Simulation summary

Within PBEsol + Boltzmann transport with a constant mean free path, IrLaSi3 in I4mm (r2SCAN-relaxed structure) (remark: not checked against measurements) is found to have an orbital contribution to the transverse MR ratio (3-axis avg., B·λ = 100 T·nm) of 0.93 %, an orbital contribution to the transverse MR ratio (3-axis avg., B·λ = 1000 T·nm) of 32 %, an orbital contribution to the longitudinal magnetoresistance at Bλ = 100 T nm, averaged over x, y and z of 0.37 % and an orbital contribution to the longitudinal magnetoresistance at Bλ = 1000 T nm, averaged over x, y and z of 11 %.
Within a collision-limit estimate on ωB97M-V//PBE0-D3(BJ), the gas-phase reaction SnH3(CF3) → SnH2(CF3) + H (remark: not checked against measurements) is found to have a log10 of an upper bound on the high-pressure rate constant in s⁻¹ at 200 °C of -17.9, a log10 of an upper bound on the high-pressure rate constant in s⁻¹ at 300 °C of -11.7 and a log10 of an upper bound on the high-pressure rate constant in s⁻¹ at 400 °C of -7.4.
Al/Ti-terminated D022 Al3Ti(001) with a flat, clean surface (1×1 lateral periodicity) was studied in PBEsol + Boltzmann transport (remark: the same calculation in r2SCAN missed its lab check on pure metals), where its fraction of drift momentum lost in surface scattering, 1 - p (0 if specular) equals 0.122, its Δρ·d per surface, thick-film limit equals 2.98 μΩ cm nm, its pre-relaxation diffuseness 1 - p of electron scattering (0 if perfectly specular) equals 0.099 and its thickness-normalised excess resistivity Δρ·d for one surface of a thick film, 100% diffuse scattering equals 24.36 μΩ cm nm.
HCl-induced splitting of Ge(SiH3)(OH)2-SiH3 (SiGe model cluster) at its Ge–Si bond under aqueous conditions (extra explicit H2O: 3, etchant: 1 mol/L, preassociated, pathway: direct, no adduct) was studied in LC-ωPBE-D3(BJ)/SMD//B3LYP-D4 (remark: this method missed its lab check), where its Gibbs free energy of association of the separated reactants into the reactant complex at 25 °C equals 8.1 kJ/mol, its free energy of TS1 (forming Ge-Cl, breaking Ge-Si) relative to isolated reactants at 25 °C equals 154.5 kJ/mol, its Gibbs free energy change from the separated reactants to the bond-cleaved intermediate bearing a new group on the central atom at 25 °C equals 150.5 kJ/mol and its G_rel of the product complex (25 °C, reference: infinitely separated reactants) equals -23.8 kJ/mol.
Sb on Si's site next to interstitial N in diamond cubic Si in Fd-3m (charge +1, spin 1/2, about Cs symmetry, nucleus: Si with 4 Si at 2.33 to 2.36 Å, 3.72 Å from the atom with the most spin, mean of 2 alike) was studied in PBEsol on HSE06 geometries (remark: sensitive to the k-mesh), where its integrated spin magnetization in the atom's Voronoi volume equals 0.029 electrons.
C2H6(ads) on Mo(321) was studied in rev-vdW-DF2, where its shortest interfacial C–Mo bond, adsorbate C to surface Mo equals 2.70 Å, its longest C-H bond length in the adsorbate equals 1.12 Å and its C-C bond length of the adsorbed species equals 1.52 Å.
the gas-phase dissociative electron attachment e⁻ + ZrCpCl → ZrCp⁻ + Cl was studied in PBE0-D3(BJ)//ωB97X-D3(BJ) (remark: not checked against measurements), where its reaction threshold energy from thermochemistry at 0 K equals 4.86 eV.
an N dangling bond (backed by three Ga) near the interface of Si3N4 on the polar faces of GaN (0.9 Å into the GaN from interface 2, the N face, (000-1), of GaN against Si3N4, total charge 0, reaction: N• + H2 → N-H + H) was studied in HISS (remark: one path at one site in one model; the released atom ends up bonded, not free; an end point may not be fully relaxed; more than one step, with one saddle converged; the path dips below its end; not checked against measurements), where its back-reaction barrier, Eb,rev equals 0.95 eV.
Within r²SCAN+rVV10, polar orthorhombic Hf0.5Zr0.5O2 (space group 29) with a cation-site Ce fraction of 6.25% ((111) epitaxial film, biaxial strain of -1%, alloy modelled by one Hf15Zr15Ce2O64 SQS, spatially uniform switching by oxygen transit through the metal planes, via Pbcm) (remark: this method missed its lab check; real films switch at far lower fields) is found to have a forward-switching intrinsic Ec, from the steepest gradient of the energy–polarization path of 15.2 MV/cm and an intrinsic Ec from the steepest slope of the path (backward) of 15.1 MV/cm.
HF2⁻-mediated Si–Ge bond scission in the SiGe model cluster SiH2F-GeH3 in water (with 3 extra explicit water molecules and 1 M etchant, via an associative route) was studied in LC-ωPBE-D3(BJ)/SMD//B3LYP-D4 (remark: this method missed its lab check; the change with temperature is unreliable; ωB97M-V's barriers for Ge and SiGe are far above those from measured etch rates), where its base-10 logarithm of the per-bond Eyring rate in s⁻¹ at 80 °C and an etchant concentration of 1 mol L⁻¹ equals 1.4.
[Ga(C3H4N2)(H2O)5]³⁺(aq) (octahedral, singlet, ligand bound by 1 ring N, protonated at ring N; ligand, in any protonation state: pyrazole) was studied in B3LYP-D4/C-PCM with 12 explicit outer waters, where its average Ga–N(ring) bond length equals 2.035 Å, its ⟨r(Ga–OH2)⟩ equals 2.010 Å, its number of hydrogen bonds donated to outer-sphere water molecules equals 11 and its number of HOH···solute hydrogen bonds from the outer waters equals 0.00.
The reaction N-H* + butanal → N-(butanal·H)* on AlN(0001), with NH2 on three in four of the top Al atoms and NH3 on the rest (1.00 nm² cell, gas at 10 Pa) was studied in transition-state theory on optB88-vdW//r²SCAN+rVV10 (remark: r2SCAN+rVV10 missed its lab check on sticking probabilities; a lower, reacted state exists; the polar slab has an unscreened field; the product can fall back, so it assumes a further step that takes 1 s), where its log10 of net reaction events per site per second at 150 °C, disregarding competing reactions equals -16.9, its log10 of net reaction events per site per second at 250 °C, disregarding competing reactions equals -16.6, its log10 of net reaction events per site per second at 350 °C, disregarding competing reactions equals -16.3 and its log10 of net reaction events per site per second at 450 °C, disregarding competing reactions equals -16.2.
Within B3LYP-D4/C-PCM with no outer waters, [In(H2PO2)(H2O)5]2+ in water (octahedral, singlet, ligand bound by 1 O; ligand, in any protonation state: hypophosphite) is found to have an In–O(ligand) distance of 2.105 Å, a shortest In–O(aqua) bond length of 2.196 Å and a longest In–OH2 bond length of 2.222 Å.
Within ωB97M-V/SMD//B3LYP-D4, W–O bond cleavage in WO2(OH)-OWO2OH (a cluster model of WO3) by HF together with H3O⁺ in aqueous solution (via initial addition of the incoming ligand to the metal, 1 M etchant as a preformed complex, 3 added explicit waters) (remark: this method missed its lab check; the metal has fewer neighbors than in many solids, so may react far more easily than its film; the metal may hold too few waters; ωB97M-V's barriers on metals are below measured ones; forms with a further bridge, which can be much lower, were left out) is found to have a largest free energy barrier at 25 °C measured from the reactants or any preceding minimum of 49.0 kJ/mol and a log10 of the Eyring rate constant per bond (s⁻¹) at 25 °C and 1 M preassociated etchant of 4.2.
Within HSE06 on r²SCAN geometries, an O atom (bonded to 1 In and 2 Ga; 3.08 Å from the defect) at interstitial H (charge +1; as a hydroxyl; nearest metals Ga at 2.4 Å, Zn at 2.8 Å, In at 2.8 Å, In at 3.4 Å and In at 3.5 Å) in a-InGaZnO (In:Ga:Zn = 2:3:1) (remark: such values missed their lab check; a learned potential made the glass) is found to have a ¹⁷O quadrupole coupling C_Q (eQV_zz/h) of 5.03 MHz.
amorphous indium gallium zinc oxide with In:Ga:Zn = 1:1:2 was studied in G0W0@r²SCAN (remark: a learned potential made the glass; larger cells give narrower gaps), where its calculated gap with band-tail states included equals 2.95 eV.
Off-center H on Si's site in NbSi2 in P6222 was studied in PBEsol (remark: not checked against measurements), where its formation energy relative to the most stable H site in the extreme Nb-rich limit, where a native defect has zero formation energy equals 0.54 eV, its formation energy relative to the most stable H site in the extreme Si-rich limit, where a native defect has zero formation energy equals 2.84 eV and its relative formation energy of H (most stable site = 0) at chemical potentials midway between the two limits equals 1.63 eV.
grain boundary diffusion of C in bcc Nb along the Σ5(210)[001] symmetric tilt boundary was studied in RPBE (remark: the same calculation in r2SCAN missed its lab check), where its energy change on segregation from the lowest-energy site in bulk Nb (negative if energetically favourable) equals -0.74 eV.
Within HISS, Pb incorporated on the Ga sublattice in wurtzite GaN (spin magnetic moments of 1 and 0 μB in charge states 0 and -1, respectively) is found to have a mass-weighted structural difference ΔQ = (Σ mi ΔR_i²)^½ between charge states 0 and -1 of 1.64 amu^½ Å and a maximum ionic displacement between the 0 and -1 charge states of 0.24 Å.
An In atom (bonded to 6 O at 2.06 to 2.33 Å) (the higher in coupling of 2 such) in amorphous In-Ga-Zn oxide (In:Ga:Zn = 4:1:1) (defect-free, quenched sample 4) was studied in r²SCAN with semicore states (remark: such values missed their lab check, which had only other elements; a learned potential made the glass), where its quadrupole coupling constant C_Q of ¹¹⁵In equals 110 MHz.
Within rev-vdW-DF2, the reaction CH2CHCC* → CHCHCC* + H* on Cu(111) (remark: not checked against measurements) is found to have a reaction energy with each species adsorbed separately of 0.53 eV.
Within HSE06 + transition-state theory with r²SCAN prefactors, an O vacancy holding one H in amorphous Ga-Zn oxide (Ga:Zn = 5:1) (averaged over sites) (remark: a learned potential made the glass; not checked against measurements) is found to have a log10 rate constant (s⁻¹) at 100 °C for M–H → M′–H transfer over the lowest barrier, q = +1 of -6.9, a log10 rate constant (s⁻¹) at 250 °C for M–H → M′–H transfer over the lowest barrier, q = +1 of -1.2 and a log10 rate constant (s⁻¹) at 400 °C for M–H → M′–H transfer over the lowest barrier, q = +1 of 2.0.
Within rev-vdW-DF2//r²SCAN+rVV10, the reaction OH* + aniline → NHPh* + H2O (surface group's replacement) on anatase TiO2(001) with a terminal hydroxyl coverage of 4.7 OH/nm² (1.28 nm² surface cell) (remark: not checked against measurements) is found to have a precursor-state adsorption energy before reaction (negative = bound) of -0.88 eV, an energy of the separated products relative to the separated reactants of 0.47 eV, an energy change from separated reactants to products still adsorbed on the surface of 0.18 eV and a desorption energy of the gaseous product of 0.29 eV.
Within PBEsol on HSE06 geometries, a Si dangling bond (backed by three C) with added F (charge 0; 0.3 Å into the amorphous SiO2 from the interface; nearest its centre are F at 0.8 Å, Si at 0.8 Å and C at 2.2 Å) in a stack of SiO2/4H-SiC(1-100) stack (remark: atoms' shifts narrowly missed their lab check; one small model of the interface) is found to have an average initial-state Si 2p BE shift due to the defect for the 3 atoms in the higher-valued of 2 groups 3.1 Å from its center of 0.02 eV, a change in O 1s binding energy on introducing the defect (initial-state model, 2-atom average at 3.2 Å from the defect centre) of -0.03 eV, a Si 2p ΔBE due to the defect (initial state, single atom, r = 3.2 Å from the defect centre) of 0.04 eV, an O 1s ΔBE due to the defect (initial state, single atom, r = 3.4 Å from the defect centre) of -0.02 eV, a change in Si 2p binding energy on introducing the defect (initial-state model, 3-atom average at 3.6 Å from the defect centre) of 0.03 eV and a Si 2p ΔBE due to the defect (initial state, single atom, r = 3.7 Å from the defect centre) of 0.06 eV.